crystal  space group  case  theory  remark  result
GaZnHf4  #124  -  HSE06  -  theoretical electronic band gap 0.00 eV
AlRuVTa  #216  -  v2-sregTM  -  net magnetic moment μ 0.74 μ_B/atom
InPd2Ti2Sb  #43  neutral V_Ti, 24-atom host supercell  PBEsol  -  theoretical width of the largest electronic gap close to EF 0.439 eV; theoretical energy gap between occupied and unoccupied states 0.000 eV
NiLa2GeO6  #12  Al_Ge, 1 in every 4 substituted  r2SCAN  not the ground state  ΔE_sub -2.52 eV
BiSn2SbSe5  #8  neutral Sn_Bi, 36-atom host supercell, chemical potentials taken from the elemental phases  HSE06  doubtful: it includes the strain energy of another functional's geometry  formation energy E_f -0.08 eV
(010)-oriented GaPtLa2 surface  #11  d_slab = 6.5 Å  SG4  doubtful: it includes the strain energy of another functional's geometry  surface formation energy 1.07 J/m²
Fe2Te3Se  #6  -  HSE06  -  theoretical width of the largest electronic gap close to EF 1.247 eV; theoretical energy gap between occupied and unoccupied states 1.247 eV
Ni3CoFe4B4  #38  neutral B_Fe (next to 4 B, 1 Co, 3 Fe and 7 Ni), 36-atom host supercell  HSE06  -  N(E) within ~0.4 eV of EF 0.295 states/eV per atom; near-EF spin polarization -23.81 %; total magnetic moment per cell 35.8 μB; max. atomic spin moment ms 2.943 μB
silver trifluoride (AgF3)  #62  (100) surface plane, d_slab = 8.6 Å  r2SCAN  -  electron work function 8.85 eV
Ga2ZnPdSc4  #166  -  SevenNet-0 (machine-learned potential)  -  B0 80 GPa
V2O5  P-1  Ca substituting for V (5-fold site), 1 in 8  rVV10  -  mean distance between the dopant and its 5 nearest neighbours 2.290 angstrom; ΔV_atom/V_atom 1.173 %
(110)-oriented In3Te surface  #123  d_slab = 11.1 Å  HSE06  doubtful: it includes the strain energy of another functional's geometry  surface formation energy 0.26 J/m²
(010)-oriented NiCr4 surface  #69  d_slab = 3.9 Å  PBEsol  -  electron work function 4.84 eV
FeSi-type AlPt  -  Ag_Pt, 1 in every 16 substituted  PBEsol  -  N(E) within ~0.4 eV of EF 0.126 states/eV per atom
Ti4WGe3  I4/mcm  (101) surface, 11.3 Å film  HSE06  -  theoretical electronic band gap 0.00 eV
Ti4V3C2N5  P-1  neutral Ti vacancy (site 1 of 2), 28-atom cell, from the pure elements  r2SCAN  -  formation energy E_f 3.79 eV